Calculated properties

Task: estimate the DFT-r2SCAN result for an oxygen interstitial (O_i) in zinc-blende gallium monoarsenide [F-43m] (charge -2, atom: O with 4 Ga at 2.06 Å, part of the defect).
Answer: QTAIM atomic charge of O in the ground state -1.22 e

Q: What does LAK + Landauer transport give for W replacing Si at a (110) twin boundary in NiSi (MnP-type) (boundary loaded with 1.47 solute atoms per nm²) (remark: the same calculation in r2SCAN missed its lab check on pure metals' clean boundaries; may not be converged)?
A: The RA_doped − RA_clean is 0.39 fΩ m², the RA is 1.57 fΩ m², the average probability of electron reflection is 48.5 % and the Landauer conductance per unit area is 0.3083 ×10¹⁵ S/m².

Q: What does LAK ΔSCF on r2SCAN geometries give for a Ga atom (with a share of the trapped electrons; neighbours O at 1.91, 1.99, 2.05 and 2.06 Å; nearest metal Ga at 2.51 Å; 1.42 Å from the defect) at an O vacancy (charge 0; the missing O was bonded to 3 Ga; nearest metals Ga at 1.4 Å, Ga at 1.6 Å, Ga at 2.1 Å, Ga at 2.8 Å and Ga at 3.4 Å) in amorphous 1:4:1 indium-gallium-zinc oxide (remark: not checked against measurements; a learned potential made the glass)?
A: The Ga 2p core-level binding energy shift relative to the Ga average in the defect-free film is -0.41 eV.

Q: What does r2SCAN+rVV10 give for AlN (wurtzite), Zn content 25% and Ti content 25% of cation sites (fully relaxed Al24Zn12Ti12N48 supercell, one special quasi-random structure)?
A: The static dielectric constant perpendicular to c at fixed strain is 10.85 and the low-frequency dielectric constant for E ∥ c, clamped cell is 13.20.

Task: estimate the transition-state theory on HSE06-D3(BJ)//r2SCAN+rVV10 result for the reaction [C5H7O2]* + MoO2Br2 → Br* + [C5H7O2]MoO2Br at a full inhibitor layer of acetylacetone (enol) (bound by Hacac + NH2* → C5H7O2* + NH3; 3.4 per nm²) on amorphous Si3N4 with 4.3×10¹⁴ cm⁻² NH2 and 4.3×10¹⁴ cm⁻² NH (10 Pa gas pressure, 1.16 nm² cell) (remark: not checked against measurements; a higher saddle may lie on the way; its edge-sharing tetrahedra may be unusually reactive; one patch of a glass that a learned potential made; the slab has a lower form; with estimated vibrations).
Answer: log10(net TOF / s⁻¹) at 250 °C, without competing reactions -25.7, log10(net TOF / s⁻¹) at 400 °C, without competing reactions -20.0 and log10(net TOF / s⁻¹) at 550 °C, without competing reactions -16.4

Q: What does RPBE + Boltzmann transport give for ε-Au3In (axes labelled so that a is shorter than b) (remark: the same calculation in r2SCAN missed its lab check)?
A: The phonon-limited electrical resistivity along a at 373 K is 14.0 micro-ohm cm, the phonon-limited electrical resistivity along b at 373 K is 18.2 micro-ohm cm, the electron-phonon resistivity at 373 K along [001] is 20.0 micro-ohm cm and the average electrical resistivity over crystal directions at 373 K, phonon scattering only is 17.0 micro-ohm cm.

Q: What does B3LYP-D4/C-PCM give for the second transition state in the aqueous cleavage of the Si-H bond of Si(GeH3)(SiH3)2-H (a cluster model of SiGe) by OH⁻ (3 further explicit waters, etchant at 1 mol/L, associative path; at this point: Si-H breaks and H transfer)?
A: The Si–H(leaving group) distance is 2.456 Å and the magnitude of the imaginary frequency ν‡ is 186 cm-1.

Task: estimate the r2SCAN molecular dynamics result for one impact of a neutral 8 eV He atom on bare W(100) (incident along the normal, on a line that passes 1.41 Å from W at the top and 1.74 Å from W at the top, slab at 0 K, depths below the host's highest atom, negative above it) (remark: the total energy wasn't well conserved; one trajectory, not a mean).
Answer: slab kinetic energy at 0.7 fs 0.00 eV, slab kinetic energy at 4 fs 0.00 eV, slab kinetic energy at 7.3 fs 0.00 eV, slab kinetic energy at 10.8 fs 0.00 eV, slab kinetic energy at 14.6 fs 0.01 eV and slab kinetic energy at 19.7 fs 0.09 eV

Q: What does RPBE-D3//r2SCAN+rVV10 give for (bis(trimethylsilyl)amido)diethylindium adsorbed on hydroxylated α-Al2O3(0001), with 15.3 bridging OH per nm² (coverage 0.73 per nm², intact) (remark: not checked against measurements)?
A: The adsorption energy, defined as E(adsorbate/surface) − E(surface) − E(free adsorbate) is -1.58 eV.

Task: estimate the CCSD(T)//ωB97X-D3(BJ) result for dissociative electron attachment to gas-phase SO(OH)2 yielding H⁻ and SO2(OH) (parent molecule: sulfurous acid) (remark: not checked against measurements).
Answer: minimum energy thermochemically required for the reaction at 0 K 3.01 eV

Q: What does scalar-relativistic r2SCAN give for an isolated pair of neutral N and Cr atoms (lowest electronic state found, spin-unrestricted)?
A: The ⟨S²⟩(R = 0.35 Å) is 0.75, the ⟨S²⟩(R = 0.4 Å) is 0.75, the ⟨S²⟩(R = 0.45 Å) is 0.75, the ⟨S²⟩(R = 0.5 Å) is 0.75, the ⟨S²⟩(R = 0.6 Å) is 3.75 and the ⟨S²⟩(R = 0.7 Å) is 3.75.

Task: estimate the rev-vdW-DF2//r2SCAN+rVV10 result for SiMe3(NMe2) adsorbed on chlorinated rutile TiO2(110), with 2.6 terminal Cl and 2.6 bridging Cl per nm² (adsorbed without dissociation, 0.87/nm²) (remark: not checked against measurements; the gap nearly closes, so it's sensitive to the cell and method; depends on the slab's thickness).
Answer: adsorption energy, defined as E(adsorbate/surface) − E(surface) − E(free adsorbate) -0.77 eV

Q: What does DFT-HSE06 give for nitrogen incorporated on the oxygen sublattice (N_O) in B1 magnesium monoxide (charge 0, spin 1/2, about D3d symmetry, nucleus: Mg with 5 O at 2.07 to 2.12 Å and 1 N at 2.14 Å, 2.14 Å from the atom with the most spin, mean of 6 alike) (remark: the isotropic part lacks core polarization)?
A: The principal value of A(²⁵Mg) with the lowest magnitude is 0.56 MHz, the ²⁵Mg principal hyperfine coupling constant of intermediate magnitude is 0.57 MHz and the principal value of A(²⁵Mg) with the greatest magnitude is -2.06 MHz.

Task: estimate the transition-state theory on ωB97M-V result for the gas-phase reaction Ta(O)Et3 → Ta(O)HEt2 + C2H4 (remark: not checked against measurements; the saddle lies below the separated products).
Answer: lg(k∞/s⁻¹) at T = 200 °C -2.1, lg(k∞/s⁻¹) at T = 300 °C 0.3 and lg(k∞/s⁻¹) at T = 400 °C 2.0

Q: What does optB88-vdW//rev-vdW-DF2 give for the reaction Ru(PhEt)(chd)* → Ru(cyclo[C(CHCH3)CHCHCHCHCH])(chd)* + H* on Ru(0001) precovered with 7.5 O per nm² (1.59 nm² cell, PhEt: ethylbenzene, chd: 1,3-cyclohexadiene) (remark: the same calculation in rev-vdW-DF2 missed its lab check on clean surfaces' barriers; any barrier to entering the layer is left out)?
A: The transition-state energy referenced to the vapour-phase reactant is -1.05 eV.

Task: estimate the harmonic transition-state theory on RPBE//rev-vdW-DF2 result for the elementary step SiCl(CH3)3* + * → Si(CH3)3* + Cl* on Co(0001) (remark: the reactant is unbound in this method, so this means little).
Answer: log10 of the forward rate coefficient in s⁻¹ at 200 °C 1.7, log10 of the forward rate coefficient in s⁻¹ at 300 °C 3.5 and log10 of the forward rate coefficient in s⁻¹ at 400 °C 4.8

Task: estimate the ωB97M-V/C-PCM//B3LYP-D4 result for the aqueous cleavage of the Ge-Si bond of GeH2(OH)-SiH3 (a cluster model of SiGe) by F⁻ (3 further explicit waters, etchant at 1 mol/L, associative path) (remark: this method missed its lab check; the change with temperature is unreliable; ωB97M-V's barriers for Ge and SiGe are far above those from measured etch rates).
Answer: log₁₀(k_TST/s⁻¹) per bond (80 °C, [etchant] = 1 M) -7.3

Task: estimate the rev-vdW-DF2 result for the Ir(CF3C(O)CC(CF3)O)(CO)2/Ir(211) adsorption system (remark: some starts fell apart, so it may be short-lived).
Answer: r(C–F) within the adsorbate 1.35 Å

Task: estimate the HSE06 on r2SCAN geometries result for an O atom (bonded to 1 Ga and 3 Zn at 1.86 to 2.09 Å) in amorphous 1:1:2 indium-gallium-zinc oxide (non-defective cell, melt-quench realization 6) (remark: such values missed their lab check; a learned potential made the glass).
Answer: oxygen-17 quadrupolar coupling C_Q -1.70 MHz

Q: What does DFT-r2SCAN give for an O atom (bonded to 4 Ga; to 3 Ga without the defect; 2.58 Å from the defect) at interstitial H (charge -1; as H on metal; nearest metals Ga at 1.6 Å, Ga at 2.5 Å, Ga at 2.6 Å, Ga at 2.8 Å and Ga at 3.7 Å) in amorphous Ga2O3 (remark: not checked against measurements; a learned potential made the glass; usually not the lowest form at this charge; includes a lasting rearrangement of the glass; without the cell's charged background, about 0.2 eV higher per unit of positive charge; with the core hole its sign may differ)?
A: The initial-state O 1s core-level shift (CLS) from the mean O binding energy in the defect-free film is -0.46 eV and the change in the atom's initial-state O 1s binding energy on introducing the defect is -0.52 eV.

Q: What does DFT-r2SCAN give for substitutional carbon neighboring a chlorine interstitial (C_Si–Cl_i) in diamond cubic elemental silicon [Fd-3m] (most stable geometry for each charge state)?
A: The relaxation volume ΔV_rel of the +1 charge state, Fermi energy at the valence band edge is -3.5 Å3, the relaxation volume (charge state +1, electron reservoir at the CBM) is -6.3 Å3, the lower bound over defect orientations of the formation energy change per unit tensile biaxial strain in the (001) plane, charge +1, Fermi level at VBM is 9 meV/%, the (dE_f/dε_∥)_max over orientations, (001) biaxial strain, tension positive, q = +1, E_F = E_VBM is 40 meV/%, the strain sensitivity of the defect formation energy under [110] uniaxial tensile stress, signed minimum over orientations (q = +1, Fermi level at VBM) is -76 meV/% and the maximum strain derivative of the defect formation energy over orientations, uniaxial tension along [110], charge state +1, Fermi level at the VBM is 99 meV/%.

Task: estimate the a collision-limit estimate on ωB97M(2)//PBE0-D3(BJ) result for the gas-phase reaction CoCp(C2H4)2 → CoCp(C2H4) + C2H4 (remark: not checked against measurements; far from the other functionals).
Answer: upper bound on log10(k∞/s⁻¹) at 200 °C -6.7, upper bound on log10(k∞/s⁻¹) at 300 °C -2.2 and upper bound on log10(k∞/s⁻¹) at 400 °C 0.9

Task: estimate the rev-vdW-DF2 result for an ordered monolayer of the thiol C12H10S (R-SH → RS* + ½ H2, R = biphenyl-4-yl) on (100) face of bare copper (Γ = 5.26 molecules nm⁻², 2/cell) (remark: not checked against measurements; without the metal adatoms that real thiolates bind).
Answer: reaction energy per molecule relative to the uncoated surface and gas-phase molecules (negative = favorable) -1.95 eV and grafting energy per unit area from the vapour onto the ungrafted surface (negative = favourable) -10.3 eV/nm²

Q: What does DFT-r2SCAN give for Lu3Ru2Ge3 [Cmcm] (crystal structure from r²SCAN, cell edges a, b, c in order of increasing length)?
A: The product of bulk resistivity and electron mean free path for current along a, with constant mean free path is 20.7 ×10⁻¹⁶ Ω m², the resistivity–mean free path product for transport along b, constant-λ approximation is 41.1 ×10⁻¹⁶ Ω m², the c-axis ρ₀λ figure of merit in the constant-mean-free-path approximation is 55.1 ×10⁻¹⁶ Ω m² and the resistivity-mean free path product ρλ in the constant-λ approximation (from the orientationally averaged conductivity) is 33.1 ×10⁻¹⁶ Ω m².

Task: estimate the DFT-r2SCAN result for a Zn atom (bonded to 4 O; 3.08 Å from the defect) at an O vacancy holding two H (charge +2; as one H on metal and a hydroxyl; the missing O was bonded to 2 In, 1 Ga and 1 Zn; nearest metals Ga at 1.9 Å, In at 2.2 Å, In at 2.6 Å, Zn at 2.6 Å and Zn at 3.5 Å) in amorphous InGaZnO4 of low density (4.75 g/cm³) (remark: not checked against measurements; a learned potential made the glass; without the cell's charged background, about 0.2 eV higher per unit of positive charge; with the core hole its sign may differ).
Answer: initial-state Zn 1s core-level shift (CLS) from the mean Zn binding energy in the defect-free film 0.11 eV and change in the atom's initial-state Zn 1s binding energy on introducing the defect 0.31 eV

Q: What does r2SCAN+rVV10 give for polar o-HfO2 with 12.5% of the cations replaced by In and 3.12% of the O sites left vacant as compensation (zero pressure, single Hf28In4O62 SQS realization, uniform (no nucleation or domain walls) switching through the tetragonal phase) (remark: the tetragonal structure is no minimum here, so the path may pass by others)?
A: The cell volume per cation at the saddle point is 33.32 Å3 and the calculated E_gap (at the transition state) is 4.25 eV.

Task: estimate the r2SCAN+rVV10 result for the reaction SiH4(g) → SiH3* + H* (dissociative adsorption) at the two atoms of one dimer (bare Si and bare Si) on clean Si(001)-(2×1) with a subsurface P atom under the reaction site (surface cell area 2.36 nm²).
Answer: Si-Si bond length of the newly formed bond in the product 2.34 Å and new H-Si bond length in the product 1.49 Å

Q: What does DFT-r2SCAN give for an N vacancy near the interface of SiO2 on Si3N4 (3.1 Å deep in the a-Si3N4 layer measured from interface 1, bonded to 3 Si) (remark: one site in one model; the same calculation in HSE06 missed its lab check)?
A: The thermodynamic transition level ε(+1/0) relative to the valence band maximum of amorphous Si3N4 is 1.19 eV and the thermodynamic transition level ε(0/-1) relative to the valence band maximum of amorphous Si3N4 is 2.03 eV.

Task: estimate the DFT-PBEsol result for the asymmetric 31° grain boundary (-1 1 -5)/(2 -1 4) in C54 TiSi2 (with a the shortest axis and c the longest) (remark: not checked against measurements).
Answer: E_GB 1.61 J m-2

Task: estimate the PBEsol on r2SCAN+rVV10 geometries result for a free-standing (11-20) film of 5 cation layers cut from wurtzite (P63mc) GaN (bare) (remark: not checked against measurements).
Answer: surface energy per unit area (mean of both faces) 1.87 J m-2, E_rel (ref. bulk WZ, P63mc) 668.7 meV per cation and abs. face-to-face vacuum-level offset 0.00 eV

Q: What does HSE06-D3//r2SCAN+rVV10 give for W(NtBu)2(NMe2)2 adsorbed on hydroxylated hexagonal La2O3(0001), with 10.0 OH per nm² (coverage 0.83 per nm², intact) (remark: not checked against measurements; one of several forms of this termination; the surface is metastable, as it has a lower form; a bond of the surface opens)?
A: The adsorption energy, defined as E(adsorbate/surface) − E(surface) − E(free adsorbate) is -1.75 eV.

Task: estimate the r2SCAN+SOC result for Y5Si3H [P63/mcm] (geometry optimized at the r²SCAN level) (remark: a lower, magnetic state may exist).
Answer: average carrier speed at the Fermi level 2.95 ×10⁵ m/s